{"formula": "copper(I) dicyanamide (CuC2N3)", "sg": "Cmcm", "case": "[001], [100] shear strain component = +1.2%", "xc": "r2SCAN+D3(BJ)", "energy at which optical absorption first reaches 10 per micrometre [eV]": 2.788, "optical reflectance for 589 nm light [%]": 17.53, "refractive index at 589 nm": 2.441, "imaginary part of the refractive index at 589 nm": 0.000, "refractive index at 193 nm": 1.606, "imaginary part of the refractive index at 193 nm": 1.156}
{"formula": "Ta2VMn3", "sg": "P63/mmc", "xc": "MACE-MPA-0 (machine-learned potential)", "compression modulus [GPa]": 221}
{"formula": "Sc2FeRu3C2P2", "sg": "Cm", "case": "+1.6% biaxial strain parallel to (100)", "xc": "PBEsol", "mean atomic volume [Å³/atom]": 13.2}
{"formula": "Ge6H16O4P2", "sg": "P-1", "xc": "HSE06+D3(BJ)", "calculated E_g^dir [eV]": 4.239, "direction-averaged hole mass m_h (harmonic mean) [m_e]": 1.422}